With DFT (PBE), we obtain for Al2InPAs2 [Imm2] an average electron effective mass of 0.09 m₀. With AM05, we obtain for zirconium nitride [P6_3/mmc] an electronic density of states near the Fermi level (within about 0.2 eV) of 0.256 states/eV per atom. Calculations on Ga2InAlS6 [R3] (+2.4% biaxial strain in (0001), no Poisson relaxation) with DFT (PBEsol) yield a harmonic average of the effective mass of holes over crystal directions of 0.649 m₀ and an average in-plane normal stress (+ tensile, − compressive) of 5.033 GPa. With DFT (PBEsol), we obtain for Mn2BiScO6 [R3] a magnetic moment of 0.80 Bohr magnetons per atom. Calculations on Li4Au2GaPb [R3m] (-1% biaxial strain in the (10-10) plane) with DFT (PBEsol) yield an electronic density of states near the Fermi level (within about 0.2 eV) of 0.281 states/eV per atom. Calculations on WNbTaC3 [P3m1] (-0.75% strain applied along the [0001] axis) with PET-OMAD-S (machine-learned potential) yield an average volume per atom of 10.7 A^3/atom. Calculations on Sn2Co3Mn3 [P-4m2] ((001) biaxial strain, ε = -0.8%) with DFT (PBE) yield an electronic density of states near the Fermi level (within about 0.2 eV) of 0.965 states/eV per atom, a spin polarisation near the Fermi level of -63.60 % and a maximum local spin moment of 3.116 Bohr magnetons. Calculations on gadolinium tantalate [P2/c] ((001) biaxial strain, ε = +3%) with DFT (PBEsol) yield a maximum first-shell bond length around oxygen of 2.003 Å and an out-of-plane strain ε_⊥ for the (001) orientation of -2.061 %.